SrNiPd4Zn4 (P4/m) by DFT-r2SCAN -> enthalpy of formation -0.38 eV per atom